Calculations on C on O's site next to Ti on Zr's site in monoclinic ZrO2 in P21/c (charge -1, spin 1/2, on the O site with 4 Zr at a mean 2.21 Å, about C1 symmetry, nucleus: O with 3 Zr at 2.10 to 2.23 Å and 1 Ti at 2.42 Å, 2.66 Å from the atom with the most spin) with HSE06 (remark: this charge is never the stable one) yield an integrated p spin density inside the atomic PAW sphere of 0.018 electrons.